DFT results

the reaction MoCp(CO)(NO)* → Mo(CO)(NO)* + (Cp)* on Mo(110)
functional: RPBE//rev-vdW-DF2
remark: this method puts whole depositions too far uphill
reaction energy for separately adsorbed reactants and products: 0.66 eV

reaction cyclo[C(CHC)CH(O)CHCCCH]* → cyclo[C(CH)CH(O)CHCCCH]* + C* on Ru(10-11)
functional: rev-vdW-DF2
remark: not checked against measurements
reaction energy for separately adsorbed reactants and products: -0.36 eV